Simulation summary

When a Zn atom (neighbours O at 1.92, 1.93 and 2.06 Å; H at 1.65 Å; nearest metal Zn at 2.92 Å; 1.65 Å from the defect) at interstitial H (charge -1; as H on metal; nearest metals Zn at 1.6 Å, Ga at 1.8 Å, Ga at 2.6 Å, Ga at 3.2 Å and In at 3.2 Å) in amorphous In-Ga-Zn oxide (In:Ga:Zn = 1:2:1) is calculated with LAK ΔSCF on r²SCAN geometries (remark: not checked against measurements; a learned potential made the glass; usually not the lowest form at this charge; includes a lasting rearrangement of the glass; without the cell's charged background, about 0.2 eV higher per unit of positive charge), the Zn 2p binding energy relative to the average for zinc in the defect-free film is -0.35 eV.
When the Fe-Ge pair (Fe$_{\mathrm{Ga}}$–Ge$_{\mathrm{Ga}}$) in monoclinic gallia (in its lowest form at each charge) is calculated with r2SCAN (remark: its two charges lie on unlike sites or axes; not checked against measurements), the (0/1+) thermodynamic transition level above the valence band edge is 2.74 eV, the pressure derivative of the (+1/0) level position above the valence-band maximum is 17 meV/GPa and the rate of change with pressure of E$_C$ − E$_T$ for the (+1/0) level is 28 meV/GPa.
When the Mg-Ta pair (Mg$_{\mathrm{Hf}}$–Ta$_{\mathrm{Hf}}$) in monoclinic hafnium dioxide (charge -2, spin 1/2, about C1 symmetry, nucleus: Hf with 7 O at 2.06 to 2.24 Å, 3.44 Å from the atom with the most spin) is calculated with HSE06 (remark: hardly checked against measurements for such a metal; the isotropic part lacks core polarization), the ¹⁷⁷Hf A-tensor eigenvalue of smallest magnitude is 10.5 MHz, the ¹⁷⁷Hf HFC principal value A$_{ii}$ (second largest in magnitude) is 10.9 MHz and the largest-magnitude principal value of the ¹⁷⁷Hf hyperfine tensor is 11.7 MHz.
We ran transition-state theory on HSE06-D3(BJ)//r²SCAN+rVV10 on the reaction NH2* → NH* + H* (decomposition of an adsorbed fragment; the group's H moves to a surface N atom that is three or more bonds from its site, and its N atom bonds to a surface In atom that is two bonds from its site) at two bonded surface atoms (In-NH2 and N-H) on otherwise uncovered (10-10) surface of InN (1.61 nm² cell) (remark: r2SCAN+rVV10 missed its lab check on barriers; the surface rearranged as it relaxed) and found that its log₁₀ of the first-order rate constant for barrier crossing at 400 °C, in s⁻¹ is 2.9, its log₁₀ of the first-order rate constant for barrier crossing at 550 °C, in s⁻¹ is 4.7 and its log₁₀ of the first-order rate constant for barrier crossing at 700 °C, in s⁻¹ is 5.9.
When an N atom (bonded to 2 C and Ta, and to Si of the surface) of intact adsorbed Ta(NMe2)5 on fluorine-passivated Si(100)-2×1 surface with a single F on every dimer atom (coverage 0.85 per nm²) is calculated with HSE06 ΔSCF on r²SCAN+rVV10 geometries (remark: its lab check passed, but had no case like this; at best metastable, as a reacted form is lower), the N 1s binding energy (referenced to the vacuum level of the adsorbate-free surface, calibrated to one measured line) is 405.23 eV.
We ran ωB97M-V/C-PCM//B3LYP-D4 on aqueous Si-Si bond cleavage of SiHF-Si by HF plus H$_3$O⁺, ten-atom silicon cage capped with H, edge site, as on the (100) face (cluster model) (3 further explicit waters, etchant at 1 mol/L, its parts already together, associative path) (remark: this method missed its lab check; in ωB97M-V/SMD it lies below a neighboring minimum, so is no barrier from that side) and found that its G(TS1) − G(separated reactants) for Si–F bond formation with H transfer at 25 °C is 63.0 kJ mol⁻¹.
When the loss of one H atom from adsorbed CH$_3$CH$_2$CHC to the Co/Si-terminated CoSi$_2$(110) surface, leaving CH$_3$CHCHC* and H* is calculated with rev-vdW-DF2 (remark: this method missed its lab check), the activation energy from the adsorbed reactant is 0.90 eV.
We ran PW6B95-D3(BJ) on a saddle from the learned potential OrbMol-v2 on the gas-phase protolysis Pt(CH3O)F5 + CH3OH → Pt(CH3O)2F4 + HF (remark: not checked against measurements; DFT didn't confirm this saddle; a species has a lower, rearranged form; strong spin-orbit coupling is left out) and found that its triplet-path energy of transition state 1 of 2 relative to the isolated reactants (electronic, no ZPE) is -0.5 kJ mol⁻¹.
We ran PBE0-D3(BJ)//ωB97X-D3(BJ) on the gas-phase Cu(acac)2···HN(CH$_3$)$_2$ reactant complex for protolysis to Cu(N(CH$_3$)$_2$)(acac) + acetylacetone (doublet; Hacac: acetylacetone (enol), acac: acetylacetonate) (remark: not checked against measurements) and found that its H(298 K) − ΣH(free reactants, 298 K) is -49.2 kJ mol⁻¹.
We ran harmonic transition-state theory on optB88-vdW//rev-vdW-DF2 on the reaction SiH$_3$N(CH$_3$)$_2$* → SiH$_2$N(CH$_3$)$_2$* + H* on Ru/Si-terminated CsCl-type RuSi(110) with 4.1 N(CH$_3$)$_2$ per nm² preadsorbed (0.97 nm² cell) (remark: the same calculation in rev-vdW-DF2 missed its lab check on clean surfaces' barriers; the surface itself rearranges; the layer rearranges into a higher form than its reference, and a lower one may exist; a pose with a barely broken bond is lower; an adsorbed state may be short-lived; an earlier saddle may be higher; may be too fast, as any rise to the separated fragments isn't counted) and found that its decadic logarithm of the forward rate coefficient in s⁻¹ at 200 °C is 13.0, its decadic logarithm of the forward rate coefficient in s⁻¹ at 300 °C is 13.1 and its decadic logarithm of the forward rate coefficient in s⁻¹ at 400 °C is 13.1.
We ran optB88-vdW on rev-vdW-DF2 geometries on an ordered monolayer of the carboxylic acid C3H6O2 (R-COOH → RCOO* + ½ H2, R = ethyl) on bare Rh(111) (remark: not checked against measurements; a small difference, which magnifies errors) and found that its ΔE$_{rxn}$ per additional molecule for a coverage change from 4.02 to 4.60 nm⁻² (exothermic if negative) is -1.4 eV and its ΔE$_{rxn}$ per additional molecule for a coverage change from 4.60 to 5.36 nm⁻² (exothermic if negative) is -1.1 eV.
When the reaction Si-N + CH3OH → Si-OCH3 + H-N of one molecule with one Si-N bond in amorphous SiOCN with 11% H (modelled as Si40O40N18C10H14) (at one 1.72 Å bond picked as typical, with the attacked Si bonded to 2 O and 2 N, and the leaving N to 3 Si at angles of 122° and 127° to the bond) is calculated with r²SCAN+rVV10 (remark: barely checked against measurements; the glass is a bond-switching model; other bonds change too; probably about 0.2 eV too low, to judge by coupled cluster on molecules; the attacked bond doesn't fully break), the transition state energy E$_{TS}$ (referenced to the free gas and pristine glass) is 2.39 eV and the barrier height from the molecule's lowest-energy configuration adjacent to the bond is 2.63 eV.
When an O atom (in OH; bonded to H, and to 3 La of the surface; donating an H bond to O) of reacted H2O2 (split into 2 × OH (on La)) on bare hexagonal La2O3(0001) (coverage 0.83 per nm²) is calculated with PBEsol ΔSCF on r²SCAN+rVV10 geometries (remark: its lab check passed, but had no case like this; the substrate's O line converged slowly; other products may be lower; a little less sure, as it converged slowly), the O 1s chemical shift referenced to the substrate's own O 1s line is 1.80 eV.
We ran r²SCAN on r²SCAN+rVV10 geometries on the reaction Si-O + HCl → Si-Cl + H-O of one molecule with one Si-O bond in amorphous Hf2Si2O5N2 (at one 1.61 Å bond picked for a low transition state, with the attacked Si bonded to 3 O and 1 N, and the leaving O to 2 Si at an angle of 176° to the bond) (remark: not checked against measurements; a learned potential made the glass; the search is unsure in glasses with a metal) and found that its initial-state energy (molecule next to the bond) referenced to the free gas and the bare glass is 0.50 eV.
We ran optB86b-vdW on r²SCAN geometries on vacancy-mediated Hf diffusion in orthorhombic dinickel silicide (Pnma, No. 62) (on Ni's site, paired with a vacancy of Ni, axes b < a < c, rich limits set by the pure elements or spontaneous vacancies, ignoring other compounds) (remark: the same calculation in r2SCAN missed its lab check; diffusion in real samples may be far faster) and found that its diffusion activation energy at the equilibrium vacancy concentration under Ni-rich conditions is 2.63 eV and its diffusion activation energy at the equilibrium vacancy concentration under Si-rich conditions is 1.82 eV.
When the ligand swap between SiH[N(CH$_3$)$_2$]3 and Si$_2$H$_6$ in the gas phase, forming SiH$_2$[N(CH$_3$)$_2$]2 + CH$_3$N(CH$_3$)SiH$_2$SiH$_3$ is calculated with PBE0-D3(BJ)//ωB97X-D3(BJ) (remark: not checked against measurements), the ΔH‡ (298 K, singlet path, vs. separated reactants) is 82.3 kJ mol⁻¹.